DFT results

## LaAgMgTe3 (P21/m)
r2SCAN+rVV10 results
specific heat at constant volume at 298 K: 0.223 J g⁻¹ K⁻¹

## Ba2Ag2AsP (P-6m2)
r2SCAN+rVV10 results
specific heat at constant volume at 298 K: 0.243 J g⁻¹ K⁻¹

## GeHfNi₂O₆ (R3, no. 146)
r2SCAN+U results
specific heat at constant volume at 298 K: 0.405 J g⁻¹ K⁻¹

## BO₂SeY (Cmc2₁, no. 36)
r²SCAN results
specific heat at constant volume at 298 K: 0.415 J g⁻¹ K⁻¹

## CoF₄Mg (I4₁md, no. 109)
r2SCAN+U results
specific heat at constant volume at 298 K: 0.779 J g⁻¹ K⁻¹

## Ca2ZnAsN (P21/m)
r²SCAN results
specific heat at constant volume at 298 K: 0.475 J g⁻¹ K⁻¹

## Na₂SeO₄ (disodium selenate) (Fddd, no. 70)
r²SCAN results
specific heat at constant volume at 298 K: 0.713 J g⁻¹ K⁻¹

## SnTa2O6 (C2/c)
r²SCAN results
specific heat at constant volume at 298 K: 0.301 J g⁻¹ K⁻¹

## BaN₈OSi₆ (Imm2, no. 44)
r²SCAN results
specific heat at constant volume at 298 K: 0.526 J g⁻¹ K⁻¹

## cubic dirubidium sulfide
r2SCAN+rVV10 results
specific heat at constant volume at 298 K: 0.360 J g⁻¹ K⁻¹

## Ag2SnGeS4 (Pmn21)
r²SCAN results
specific heat at constant volume at 298 K: 0.346 J g⁻¹ K⁻¹

## CuLi₃O₃ (P4₂/mnm, no. 136)
r²SCAN results
specific heat at constant volume at 298 K: 0.939 J g⁻¹ K⁻¹